Computed values

## aqueous half-reaction [Fe(C2H3O2)(H2O)5]²⁺ + e⁻ ⇌ [Fe(C2H3O2)(H2O)5]⁺, ligand, in any protonation state: acetate
PBE0-D3(BJ)/SMD//B3LYP-D4 with 12 explicit outer waters results
remark: the method's mean absolute error on like measurements is 0.19 V
E° vs SHE: 0.86 V

## the aqueous half-reaction [Ce(HO2)(H2O)7]³⁺ + e⁻ ⇌ [Ce(HO2)(H2O)6]²⁺ + H2O, ligand, in any protonation state: peroxide
r2SCAN-D4/SMD//B3LYP-D4 with 12 explicit outer waters results
remark: the method's mean absolute error on like measurements is 0.30 V; Ce's f orbital was held fixed, which can move it by several kJ/mol
E° vs SHE: 0.56 V